{"formula": "vicinal Ir(211) surface covered by a layer of atomic F", "case": "θ_F = 5.5 atoms/nm²", "xc": "BEEF-vdW on rescaled rev-vdW-DF2 geometries", "remark": "the same calculation in rev-vdW-DF2 missed its lab check on pure metals", "mean adsorption energy per F atom, F taken from gaseous HF minus ½ H2, negative if exothermic [eV]": -0.15}
{"formula": "atomic F adsorbed as a layer on the Si-terminated (10-12) face of TaSi2", "case": "θ_F = 4.9 atoms/nm²", "xc": "RPBE on rescaled rev-vdW-DF2 geometries", "remark": "the same calculation in rev-vdW-DF2 missed its lab check on pure metals", "mean adsorption energy per F atom, F taken from gaseous HF minus ½ H2, negative if exothermic [eV]": -1.04}